DFT results

Measurements on unstrained Al2 O6 Sr3 (Pa-3) find a band gap of 6.3 eV.
Task: estimate the HSE06 result for Al2 O6 Sr3 in I4/mmm, No. 139 (+1.6% equibiaxial strain in (001), other strain components zero).
Answer: calculated band gap 3.54 eV

Task: estimate the sX-LDA result for Li3TaSSe3 in R3m.
Answer: calculated band gap 3.15 eV